{"compound": "zinc-blende GaAs", "space_group": "F-43m", "system": "O on As's site, charge +1, no free-carrier scattering, 1e20 defects/cm³", "method": "HSE06 (partly with r²SCAN force constants) + T-matrix and Boltzmann transport", "remark": "the same calculation in r2SCAN missed its lab check on dopants that give free carriers; the defect's scattering is probably a little low", "phonon thermal conductivity degradation (T = 300 K) [%]": 50, "Δ(1/κ) at 300 K [m K/kW]": 21}
{"compound": "3C-SiC", "space_group": "F-43m", "system": "Er on Si's site, charge -1, no free-carrier scattering, 1e20 defects/cm³", "method": "r²SCAN + T-matrix and Boltzmann transport", "remark": "this method missed its lab check on dopants that give free carriers; the defect's scattering is probably a little low", "phonon thermal conductivity degradation (T = 300 K) [%]": 67, "Δ(1/κ) at 300 K [m K/kW]": 4.0}
{"compound": "cubic diamond (carbon)", "system": "substitutional Sb impurity, charge 0, 1 unpaired e⁻, defect conc. 1E20/cm³", "method": "HSE06 (partly with r²SCAN force constants) + T-matrix and Boltzmann transport", "remark": "the same calculation in r2SCAN missed its lab check; leaves out scattering by the defect's spin or reorientation; rough, as its electronic state depends on the k-points; the force constants are rough", "phonon thermal conductivity degradation (T = 300 K) [%]": 84, "Δ(1/κ) at 300 K [m K/kW]": 1.9}
{"compound": "alpha-Al2O3", "space_group": "R-3c", "system": "P on O's site, charge +5, P relaxed off the site, like an interstitial beside a vacancy, no free-carrier scattering, 1e20 defects/cm³, averaged over directions", "method": "PBEsol (partly with r²SCAN force constants) + T-matrix and Boltzmann transport", "remark": "the same calculation in r2SCAN missed its lab check on dopants that give free carriers; the defect's scattering is probably a little low", "phonon thermal conductivity degradation (T = 300 K) [%]": 40, "Δ(1/κ) at 300 K [m K/kW]": 18}